crystal, symmetry, system, method, calculated VBM–CBM gap [eV], lab value
Pb3Si3CGe5, P3m1, -, PBEsol, 0.00, -
orthorhombic Au2Ag2SnSb, Pmm2, -, PBE, 0.00, -
cubic Pt3In, Pm-3m, at the lattice parameters of Cd3In, PBEsol, 0.00, "unstrained Pt3In (Cu3Au type, Pm-3m): band gap = 0 eV (a metal, no gap)"
YScGa4N6, Cm, -1.6% biaxial strain in the (100) plane, PBEsol, 2.72, -